A neutral vacancy on the W sublattice (VW) in a sheet of WS2 (simulation box of 36 atoms) was studied in HSE06, where its ionization energy equals 6.02 eV.
Within PBE, a neutral Tl vacancy in Ti6AlTlN2 in Fm-3m (40-atom cell) is found to have an average displacement of first-nearest-neighbor atoms away from the defect site of -0.015 Å and a maximum host-atom displacement of 0.030 Å.
Within r²SCAN, the (110) surface of ordered InP0.5As0.5 in I-42d, #122 (film thickness 17.2 Å) is found to have an ionization energy of 5.23 eV.
Within SevenNet-l3i5 (machine-learned potential), Fe3Ni4 in R3m, #160 is found to have a Hill shear modulus of 75.69 GPa, an aggregate Young's modulus Y (VRH) of 186.6 GPa, a stiffness matrix element C11 of 249.8 GPa, a stiffness matrix element C12 of 49.18 GPa, a stiffness matrix element C13 of 39.14 GPa and a stiffness matrix element C33 of 293.3 GPa.
The (11-20) surface of 2H-AlP (film thickness 11.7 Å) was studied in LDA, where its ionization energy equals 5.70 eV.
MoMn in Cmmm was studied in MACE-MPA-0 (machine-learned potential), where its E_f equals 0.09 eV/atom.
The (11-20) surface of LiAlS2 in R3m (7.6 Å film) was studied in PET-OMAD-S (machine-learned potential), where its surface energy γ equals 0.38 J/m^2.
The (100) surface of Pd3Ag in I4/mmm, #139 (film thickness 5.8 Å) was studied in PBE, where its mean density of states in a window of roughly ±0.2 eV centred on E_F equals 1.180 states/eV per atom.
Within PET-OMAD-S (machine-learned potential), Pb3Sn in C2/m, #12 (remark: doubtful) is found to have an E_f of 0.00 eV/atom.
Within PBE, a neutral vacancy on the Sn sublattice (VSn) (site 1 of 3) in GeSiCSn in P3m1, #156 (relative to the pure elements, supercell of 36 atoms) (remark: doubtful: it includes the strain energy of another functional's geometry) is found to have an E_f of 3.37 eV.
Within PBE, a (010) film of TiGe2 (approximately 11 Å thick, with Si on the outermost Ge sites) is found to have a work function φ of 4.59 eV.
A sheet of Bi3SbTe3Se3 was studied in SCAN (remark: doubtful: it includes the strain energy of another functional's geometry), where its mixing energy relative to isostructural Bi3SbTe6 and Bi3SbSe6 sheets equals 11.70 meV/atom.